First-principles data

PET-OMat-S (machine-learned potential) run on Cs4SnGeCl12 (R-3m) finished: lowest ω_opt(Γ) (< 0 if imaginary) = 23.34 cm^-1
DFT-PBE run on Mg2YNbO6 (Cc) finished: atomic volume = 13.3 Å3/atom